ordered Hf$_{0.2}$Ti$_{0.8}$Mn (P4/mmm)
functional: r2SCAN
Fermi-level density of states: 0.95 per eV per atom